DFT results

[DFT (r2SCAN)] 4H-SiC in P63mc, F on C's site next to P on C's site, 4H polytype, charge 0, on the C site with 4 Si at 1.89 Å (remark: such values missed their lab check): initial-state C 1s binding-energy shift from the perfect crystal (one atom 2.5 Å from the defect's centre) = 0.04 eV, initial-state C 1s binding-energy shift from the perfect crystal (one atom 2.7 Å from the defect's centre) = -0.16 eV, initial-state C 1s binding-energy shift from the perfect crystal (one atom 2.8 Å from the defect's centre) = 0.03 eV, initial-state C 1s binding-energy shift from the perfect crystal (one atom 3.2 Å from the defect's centre) = 0.00 eV, initial-state C 1s binding-energy shift from the perfect crystal (one atom 3.8 Å from the defect's centre) = -0.12 eV, initial-state C 1s binding-energy shift from the perfect crystal (one atom 3.9 Å from the defect's centre, the lower in value of 2 sorts there) = -0.33 eV
[ωB97M(2) with measured sublimation enthalpies] the reaction MoCl4(g) + 4 Al(CH3)3(g) → Mo(s) + 4 Al(CH3)2Cl(g) + 2 C2H6(g) (remark: the same calculation in ωB97M-V missed its lab check): reaction enthalpy at 298 K = -6.18 eV
[r2SCAN on r2SCAN+rVV10 geometries] bare (110) face of NiAl, surface Ni atom (bonded to H, 6 Al and 4 Ni, and to Si of the adsorbate; 0.1 Å above the adsorbate-free surface's top heavy atom; one of 2 alike) beside intact adsorbed SiH3Cl, areal coverage of 1.08 per square nanometer (remark: partly dissociated, with a bond stretched by over 18%; at best metastable, as a reacted form is lower): Bader charge of Ni (ground state) = -1.35 e, Bader charge of Ni (with the core hole, counting its charge) = -0.57 e
[rev-vdW-DF2//r2SCAN+rVV10] clean Ge(111)-2×2 with adatoms, reaction SiH3CH3(g) → SiH2CH3* + H* (dissociative adsorption; SiH2CH3 goes to the Ge rest atom and H to the Ge adatom) at an adatom and the nearest rest atom (bare Ge and bare Ge), 1.66 nm² cell (remark: not checked against measurements): adsorption energy before reaction (negative if bound) = -0.26 eV, reaction energy (from the separated reactants to the product) = -0.63 eV